DFT results

formula & symmetry & functional & result \\
\hline
rhombohedral BiHgPRu & R3m & PBE & mass per unit volume 10.09 g/cm3; mean nearest-neighbor separation 2.642 Å; lattice parameter a 3.615 Å; c lattice constant 23.63 Å; average of the 13 shortest interatomic distances from the Hg site 3.368 Å \\
orthorhombic BC2O & P2221 & PBE & mass per unit volume 2.902 g/cm3; mean nearest-neighbor separation 1.444 Å; lattice parameter a 3.956 Å; unit-cell edge length b 4.039 Å; c lattice constant 3.641 Å; average of the 4 shortest interatomic distances from the O site 1.835 Å \\